Simulation summary

gas-phase dissociation Cu(acac)(C2H4)⁺ → Cu(C2H4) + acac⁺ (rearranged), acac: acetylacetonato; ωB97M-V//ωB97X-D3(BJ) (remark: not checked against measurements); energy change on dissociation at 0 K 5.28 eV
CO elimination from gaseous Fe(CO)(NO)⁺ yielding Fe(NO)⁺; ωB97M-V//ωB97X-D3(BJ) (remark: not checked against measurements; a ground state's spin is unsure; spin-contaminated); energy change on dissociation at 0 K 1.36 eV
the gas-phase dissociation Al(C5Me5)Me⁺ → AlMe + C5Me5⁺; ωB97M-V//ωB97X-D3(BJ) (remark: not checked against measurements); energy change on dissociation at 0 K 4.13 eV
gas-phase dissociation AlH3(NCMe)⁺ → AlH2(NCMe) + H⁺, NCMe: acetonitrile; ωB97M-V//ωB97X-D3(BJ) (remark: not checked against measurements); energy change on dissociation at 0 K 8.37 eV
gas-phase dissociation ZrMe(OMe)⁺ → Zr(OMe) + CH3⁺; ωB97M-V//ωB97X-D3(BJ) (remark: not checked against measurements); energy change on dissociation at 0 K 6.65 eV
gas-phase dissociation VO(OiPr)3⁺ → V(OiPr)3 + O⁺; ωB97M-V//ωB97X-D3(BJ) (remark: not checked against measurements); energy change on dissociation at 0 K 10.57 eV
unimolecular decomposition RuOF2⁻ → F⁻ + RuOF in vacuum; ωB97M-V//ωB97X-D3(BJ) (remark: not checked against measurements; a ground state's spin is unsure); energy change on dissociation at 0 K 3.44 eV
gas-phase dissociation Nb(NtBu)H⁻ → Nb(NtBu)⁻ + H; ωB97M-V//ωB97X-D3(BJ) (remark: not checked against measurements; a ground state's spin is unsure); energy change on dissociation at 0 K 2.77 eV
gas-phase dissociation GeHEt⁻ → GeH + C2H5⁻; ωB97M-V//ωB97X-D3(BJ) (remark: not checked against measurements); energy change on dissociation at 0 K 3.52 eV
gas-phase dissociation Al(iBu)Cl2⁺ → AlCl2⁺ + iBu; ωB97M-V//ωB97X-D3(BJ) (remark: not checked against measurements); energy change on dissociation at 0 K 1.98 eV
the gas-phase dissociation Ni(CO)3(PH3)⁻ (in loosely held pieces) → Ni(CO)3⁻ + PH3; ωB97M-V//ωB97X-D3(BJ) (remark: not checked against measurements; the double hybrid and the other functionals disagree); energy change on dissociation at 0 K 0.13 eV
the gas-phase dissociation LaCl2(NMe2)⁻ → LaCl2⁻ + NMe2; ωB97M-V//ωB97X-D3(BJ) (remark: not checked against measurements); energy change on dissociation at 0 K 3.36 eV
gas-phase dissociation PO(OMe)2⁺ → PO(OMe) + OCH3⁺ (rearranged); ωB97M-V//ωB97X-D3(BJ) (remark: not checked against measurements); energy change on dissociation at 0 K 1.64 eV
NH2 elimination from gaseous TiF2(NH2)⁺ yielding TiF2⁺; ωB97M-V//ωB97X-D3(BJ) (remark: not checked against measurements); energy change on dissociation at 0 K 3.70 eV
the gas-phase dissociation ZnCl2(C2H4)⁺ (in loosely held pieces) → ZnCl2 + C2H4⁺; ωB97M-V//ωB97X-D3(BJ) (remark: not checked against measurements; DFT may falsely share the charge between the ion's pieces); energy change on dissociation at 0 K 0.71 eV
gas-phase formation of OH⁺ from Al(OH)⁺ by elimination of atomic Al; ωB97M-V//ωB97X-D3(BJ) (remark: not checked against measurements); energy change on dissociation at 0 K 9.59 eV
the gas-phase dissociation NiH(acac)⁺ → Ni(acac) + H⁺, acac: acetylacetonato; ωB97M-V//ωB97X-D3(BJ) (remark: not checked against measurements); energy change on dissociation at 0 K 7.45 eV
gas-phase dissociation BCl(NMe2)2⁺ → B(NMe2)2⁺ + Cl; ωB97M-V//ωB97X-D3(BJ) (remark: not checked against measurements); energy change on dissociation at 0 K 2.16 eV
reaction NiO(OH)⁺(g) → Ni(OH)⁺(g) + O(g); ωB97M-V//ωB97X-D3(BJ) (remark: not checked against measurements; a ground state's spin is unsure); energy change on dissociation at 0 K 1.39 eV
the gas-phase dissociation MoCl2(CO)2⁻ → MoCl2(CO)⁻ + CO; ωB97M-V//ωB97X-D3(BJ) (remark: not checked against measurements); energy change on dissociation at 0 K 1.90 eV
the gas-phase dissociation GaMe2(SH)⁻ → GaMe2 + SH⁻; ωB97M-V//ωB97X-D3(BJ) (remark: not checked against measurements); energy change on dissociation at 0 K 1.71 eV
the gas-phase dissociation Sc(SiH3)Cl2⁺ (rearranged) → ScCl2⁺ + SiH3; ωB97M-V//ωB97X-D3(BJ) (remark: not checked against measurements; unsure, as CCSD(T) disagrees); energy change on dissociation at 0 K 1.72 eV
gas-phase dissociation SnEtCl3⁻ → SnEtCl2 + Cl⁻; ωB97M-V//ωB97X-D3(BJ) (remark: not checked against measurements); energy change on dissociation at 0 K 1.92 eV
gas-phase dissociation BMe2(SiCl3)⁻ → BMe(SiCl3)⁻ + CH3; ωB97M-V//ωB97X-D3(BJ) (remark: not checked against measurements); energy change on dissociation at 0 K 3.85 eV